DFT results

compound; case; functional; remark; net unpaired spin inside the atomic Voronoi polyhedron [electrons]
ferroelectric orthorhombic hafnium dioxide; Hf-site Y complexed with Hf-site Ta, charge +1, spin 1/2, about C1 symmetry, nucleus: Y with 8 O at 2.18 to 3.04 Å, part of the defect, 2.37 Å from the atom with the most spin; PBEsol on HSE06 geometries; the electron may be partly the host's own; -0.002